Computed values

ordered Sc0.6Al0.4N [C2/m] was studied in DFT-LDA, where its calculated band-gap energy equals 0.56 eV.